Computed values

intermetallic YMnFe (#74) by r2SCAN → highest magnetic moment on any atom 3.65 Bohr magnetons, magnetization 0.00 T, absolute DOS spin polarization at EF 0.0 %, energy gain of the FM state over the most stable alternative spin configuration -52 meV per magnetic atom
MnCoPtSi (F-43m) by r2SCAN → highest magnetic moment on any atom 3.79 Bohr magnetons, magnetization 1.34 T, absolute DOS spin polarization at EF 99 %, energy gain of the FM state over the most stable alternative spin configuration 59.5 meV per magnetic atom